crystal	space group	case	method	remark	result
gaseous V(OH)⁺	-	cation of: hydroxovanadium	ωB97M-V//ωB97X-D3(BJ)	-	ground-state spin multiplicity 4
gas-phase reaction SiMe3(OCH2CF3) → SiMe3 + OCH2CF3	-	-	a collision-limit estimate on ωB97M-V//PBE0-D3(BJ)	not checked against measurements	log10 of an upper bound on the high-pressure rate constant in s⁻¹ (200 °C) -36.0; log10 of an upper bound on the high-pressure rate constant in s⁻¹ (300 °C) -26.2; log10 of an upper bound on the high-pressure rate constant in s⁻¹ (400 °C) -19.3
Cl in place of one Si atom 1.9 Å below the Si-terminated TaSi2(10-12) surface	-	Cl relaxes off the site	r2SCAN+rVV10 on rescaled rev-vdW-DF2 geometries	the same calculation in rev-vdW-DF2 missed its lab check on pure metals; a host atom moved far off its site; metastable, as a structure with a displaced host atom lies lower	substitution energy (Cl taken from gaseous HCl minus ½ H2, Si returned to solid Si) 1.89 eV; segregation energy (from the like site 4.2 Å deep, negative if this site is favored) -1.59 eV
AlF₂ on the (321) surface of molybdenum	-	-	rev-vdW-DF2	-	net Bader charge on the adsorbate -0.13 e; work function change on adsorption (one adsorbate per 1.11 nm²) 0.52 eV; highest harmonic wavenumber of the adsorbate 749 cm-1
ZrO₂ (polar orthorhombic Pca2₁) doped with Ba on 3.12% of the cation sublattice and charge-balanced by vacancies on 1.56% of O sites	-	(111) film at -3% biaxial strain, one quasi-random Zr31BaO63 cell, lowest unconstrained path found for polarization reversal in 32 formula units	r2SCAN+rVV10	-	volume per cation site (at the transition state) 33.05 Å³; theoretical band gap (at the transition state) 4.15 eV
cubic intermetallic CaSn₃	Pm3̄m, cubic	r2SCAN structure	DFT-PBEsol	the lattice has imaginary phonons at 295 K in one or more functionals	product ρλ of resistivity and mean free path (constant mean free path) 20.8 ×10⁻¹⁶ Ω m²
clean TiN(100)	-	reaction aniline → NHPh* + H* (by N-H scission, with the H going to the surface's N), 1.16 nm² cell	r2SCAN+rVV10	this method missed its lab check on barriers	activation barrier (from the adsorbed state) 0.86 eV; transition-state energy (relative to the separated reactants) -0.49 eV
hexagonal ruthenium metal (Ru)	P6₃/mmc, hexagonal	N atom adsorption on the (0001) surface, unreconstructed, with the B step (close-packed, with a triangular microfacet), on the vicinal (01-19) surface with terraces 10.5 Å wide on average, between A and B steps in turn, one N per 8.1 Å of step, with N at the step, bonded to 2 Ru of the step's edge	DFT-PBEsol	not checked against measurements	energy relative to its best terrace site 0.45 eV
amorphous In-Ga mixed oxide with a molar In-to-Ga ratio of 1:2	-	Ga atom (neighbours O at 1.80, 1.83, 1.87 and 1.92 Å; nearest metal Ga at 2.93 Å; 1.91 Å from the defect) at an O vacancy (charge +2; the missing O was bonded to 1 In and 2 Ga; nearest metals Ga at 1.7 Å, Ga at 1.9 Å, In at 2.2 Å, In at 3.2 Å and Ga at 3.5 Å)	HSE06 ΔSCF on r2SCAN geometries	not checked against measurements; a learned potential made the glass; without the cell's charged background, about 0.2 eV higher per unit of positive charge	core-level Ga 2p binding-energy shift (relative to its element's mean in the defect-free film) 0.33 eV
Pca2_1 ZrO₂ (101) slab in vacuum (8 cation layers)	-	polar axis c, with 1 NH3 taken up on each face per 37 Å² cell	PBEsol on r2SCAN+rVV10 geometries	not checked against measurements; it may have no barrier to the lower form; sensitive to the arrangement of H; only metastable	vacuum level at the polarization's positive face minus that at its negative face -1.16 eV
an O vacancy with added H near the interface of amorphous HfO2 on amorphous In2O3	-	6.5 Å into the amorphous In2O3 from interface 1	DFT-r2SCAN	one site in one model; a lower structure may be missing; the passivant doesn't stay bonded at the defect; a nearby site is lower; a lower state of another sort isn't counted; its depth differs with its charge; not checked against measurements	binding energy (positive if bound) relative to a free H atom (Fermi level at the VBM of amorphous In2O3) 5.00 eV; binding energy (positive if bound) relative to a free H atom (Fermi level at mid-gap of amorphous In2O3) 4.43 eV; binding energy (positive if bound) relative to a free H atom (Fermi level at the CBM of amorphous In2O3) 3.87 eV
oxidation of the Ga–P bond in the GaP cluster model Ga(OH)₂(H₂O)-PH₂ by Cl₂ in aqueous solution	-	3 further explicit waters, etchant at 1 mol/L, multistep oxidation	ωB97M-V/C-PCM//B3LYP-D4	this method missed its lab check; no saddle was found, so a constrained structure stands in for it; includes the metal's uptake of water; the metal may hold too few waters	Gibbs energy of the first transition state relative to the separated reactants (P-Cl forms and Cl-Cl breaks, 25 °C) 0.7 kJ/mol; Gibbs energy of the second transition state relative to the separated reactants (P-Cl forms, 25 °C) -203.7 kJ/mol